When antifluorite magnesium plumbide ((001) in-plane biaxial strain of -1.5%) is calculated with PBEsol (remark: doubtful: the k-mesh, or the interpolation on it, may be too coarse), the DOS within ~0.2 eV of EF is 0.106 states/eV per atom.
When SrBaPb2S6 (I-42m) (at 3 GPa) is calculated with PBEsol, the relative volume variation is -5.891 %.